DFT results

r2SCAN gives τ-Co20Al3B6 a nearest neighbours (Co–B) of 2.05 Å and a nearest neighbours (Co–Al) of 2.39 Å.

r2SCAN+rVV10 gives K2BaHgAs2 in Pmc21 a nearest neighbours (Hg–As) of 2.74 Å, a nearest neighbours (K–As) of 3.22 Å and a nearest neighbours (Ba–As) of 3.36 Å.

r2SCAN gives orthorhombic Ca-Pt-Ag compound Ca6PtAg5 in Cmmm a nearest neighbours (Ca–Pt) of 3.05 Å and a nearest neighbours (Ca–Ag) of 3.10 Å.

r2SCAN predicts that Y6In3O2 in I4/mmm has a nearest neighbours (Y–O) of 2.34 Å and a nearest neighbours (Y–In) of 3.14 Å.